We ran DD-RSH-CAM on interstitial Ar in ordered Mg$_{0.25}$Zn$_{0.75}$Se (space group P$\bar{4}$3m, No. 215) (ordered alloy) (remark: the guest may have taken a host atom's site) and found that its nearest-neighbor Ar-Zn distance (charge state +2) is 2.80 angstrom.